crystal, space group, system, functional, density of states within about 0.4 eV of the Fermi level [states/eV per atom]
Ag3CuNi2Sn2, Amm2, "neutral Ni-on-Cu antisite, 32-atom cell", r2SCAN, 0.454
ThOs2B2, Fddd, -, r2SCAN, 0.308